First-principles data

r2SCAN meta-GGA predicts that Ni<sub>3</sub>Fe<sub>2</sub>Te<sub>2</sub>O<sub>12</sub> (R3) has a max. atomic moment of 3.87 μB, a saturation magnetic polarisation J<sub>s</sub> of 0.00 T and an energy by which FM order is favored over the best competing order of -39 meV per magnetic atom.
PBE+U predicts that ZnFeO<sub>2</sub> (Pna2<sub>1</sub>) has a max. atomic moment of 3.26 μB, a saturation magnetic polarisation J<sub>s</sub> of 0.00 T and an energy by which FM order is favored over the best competing order of -36 meV per magnetic atom.